First-principles data

| formula | case | method | remark | overall reaction energy per atom removed [eV] |
|---|---|---|---|---|
| surface-fluorinated α-Al2O3(0001), 15.3 F nm⁻² | reaction Al* + 3 F* + HI(g) → Al vacancy + AlF2I(g) + HF(g) at a top Al atom (originally bonded to 3 O and 3 F), cell area 1.37 nm² | HSE06-D3(BJ)//r2SCAN+rVV10 | r2SCAN+rVV10 missed its lab check on which materials etch | 4.82 |
| 5-fold site of α-AlF3(01-12) | reaction Al* + 3 F* + Zn(C2H5)2(g) → Al vacancy + AlF2(C2H5)(g) + ZnF(C2H5)(g) at a top Al atom (originally bonded to 5 F), cell area 1.92 nm² | ωB97M-V//r2SCAN+rVV10 | r2SCAN+rVV10 missed its lab check on which materials etch | 6.00 |
| (100)-oriented HfF4 surface | reaction Hf* + 4 F* + 2 CH4(g) → Hf vacancy + HfF2(CH3)2(g) + 2 HF(g) at a top Hf atom (originally bonded to 6 F), cell area 1.52 nm² | ωB97M-V//r2SCAN+rVV10 | r2SCAN+rVV10 missed its lab check on which materials etch | 8.24 |
| chlorinated monoclinic HfO2(-111) surface at a Cl coverage of 9.2 nm⁻² | reaction Hf* + 4 Cl* + 4 HI(g) → Hf vacancy + HfI4(g) + 4 HCl(g) at a top Hf atom (originally bonded to 4 O and 3 Cl), cell area 1.31 nm² | rev-vdW-DF2//r2SCAN+rVV10 | r2SCAN+rVV10 missed its lab check on which materials etch; includes the strain of a crowded layer; may include a rearrangement of the surface | 1.38 |
| GaF3(01-12) surface at a six-coordinate site | reaction Ga* + 3 F* + HCl(g) → Ga vacancy + GaF2Cl(g) + HF(g) at a top Ga atom (originally bonded to 6 F), cell area 2.01 nm² | rev-vdW-DF2//r2SCAN+rVV10 | r2SCAN+rVV10 missed its lab check on which materials etch | 3.22 |
| a-HfF4 | reaction Hf* + 4 F* + 3 SiI4(g) → Hf vacancy + HfFI3(g) + 3 SiFI3(g) at a top Hf atom (originally bonded to 6 F), cell area 1.39 nm² | ωB97M-V//r2SCAN+rVV10 | r2SCAN+rVV10 missed its lab check on which materials etch; one site of one small amorphous model | 2.34 |
| fluorinated bixbyite In2O3(111), with 3.4 F per nm² | reaction In* + 3 F* + SiBr4(g) → In vacancy + InF2Br(g) + SiFBr3(g) at a top In atom (originally bonded to 3 O and 3 F), 1.78 nm² cell | rev-vdW-DF2//r2SCAN+rVV10 | r2SCAN+rVV10 missed its lab check on which materials etch | 4.20 |